formula & space group & case & theory & result \\
\hline
MgZnBeTe3 & P31, no. 144 & Li at the Be position & the study of a defect (r²SCAN+rVV10, against HSE06's band edges, with one trapped carrier's self-interaction removed) & E_f(defect) at EF = (EV + EC)/2 for the most favorable chemical potentials -0.27 eV \\
KZnP & P63/mmc, no. 194 & Be interstitial & the study of a defect (r²SCAN, against HSE06's band edges) & E_f(defect) at EF = (EV + EC)/2 for the most favorable chemical potentials 2.50 eV; midgap interstitial formation energy E_form relative to the elemental phase 2.45 eV \\
Be2GaPN4 & I-4, no. 82 & Na interstitial & the study of a defect (r²SCAN, against HSE06's band edges) & E_f(defect) at EF = (EV + EC)/2 for the most favorable chemical potentials 5.93 eV; sodium interstitial defect formation energy relative to the pure element, with the Fermi level at midgap 5.70 eV \\
ZnBe3Te4 & I-42m, no. 121 & H interstitial & the study of a defect (r²SCAN+rVV10, against HSE06's band edges) & E_f(defect) at EF = (EV + EC)/2 for the most favorable chemical potentials 1.66 eV \\
Rb2Cu2HfTe4 & P42/mcm, no. 132 & H interstitial & the study of a defect (r²SCAN, against HSE06's band edges, with one trapped carrier's self-interaction removed) & E_f(defect) at EF = (EV + EC)/2 for the most favorable chemical potentials 1.72 eV \\
PbMgIn4Te4I4 & P3m1, no. 156 & H interstitial & the study of a defect (r²SCAN+rVV10, against HSE06's band edges) & E_f(defect) at EF = (EV + EC)/2 for the most favorable chemical potentials 1.53 eV \\
Ca3Ga2As2S2 & R-3m, no. 166 & S vacancy & the study of a defect (r²SCAN, against HSE06's band edges) & E_f(defect) at EF = (EV + EC)/2 for the most favorable chemical potentials 2.22 eV \\
BeCN2 & P21/c, no. 14 & Cu interstitial & the study of a defect (r²SCAN, against HSE06's band edges) & E_f(defect) at EF = (EV + EC)/2 for the most favorable chemical potentials 2.61 eV; copper interstitial defect formation energy relative to the pure element, with the Fermi level at midgap 2.61 eV \\
gallium tantalate (GaTaO4) & Pbcn, no. 60 & F interstitial & the study of a defect (r²SCAN, against HSE06's band edges) & E_f(defect) at EF = (EV + EC)/2 for the most favorable chemical potentials 3.74 eV; fluorine interstitial defect formation energy relative to the pure element, with the Fermi level at midgap 0.86 eV \\
Na4Zn3S5 & Pnma & P on S's site & the study of a defect (r²SCAN, against HSE06's band edges) & E_f(defect) at EF = (EV + EC)/2 for the most favorable chemical potentials 0.79 eV; acceptor PL peak energy 1.31 eV; defect capture barrier Eb (classical) 0.69 eV \\
Zn2TeSe & I-42d & interstitial H & the study of a defect (r²SCAN, against HSE06's band edges) & E_f(defect) at EF = (EV + EC)/2 for the most favorable chemical potentials 2.14 eV \\
BiSiBO5 & P31, no. 144 & Be at the B position & the study of a defect (r²SCAN, against HSE06's band edges, with one trapped carrier's self-interaction removed) & E_f(defect) at EF = (EV + EC)/2 for the most favorable chemical potentials -0.20 eV \\
CdAlBS4 & I-4, no. 82 & Be at the B position & the study of a defect (r²SCAN+rVV10, against HSE06's band edges, with one trapped carrier's self-interaction removed) & E_f(defect) at EF = (EV + EC)/2 for the most favorable chemical potentials 0.43 eV \\
zinc orthotitanate (Zn2TiO4) & Imma, no. 74 & H interstitial & the study of a defect (r²SCAN, against HSE06's band edges, with one trapped carrier's self-interaction removed) & E_f(defect) at EF = (EV + EC)/2 for the most favorable chemical potentials 0.38 eV \\
LiCu3I4 & Pnma, no. 62 & H interstitial & the study of a defect (r²SCAN, against HSE06's band edges) & E_f(defect) at EF = (EV + EC)/2 for the most favorable chemical potentials 1.23 eV \\
ZnBe2S3 & Cmc21, no. 36 & P at the S position & the study of a defect (r²SCAN, against HSE06's band edges, with one trapped carrier's self-interaction removed) & E_f(defect) at EF = (EV + EC)/2 for the most favorable chemical potentials 0.51 eV \\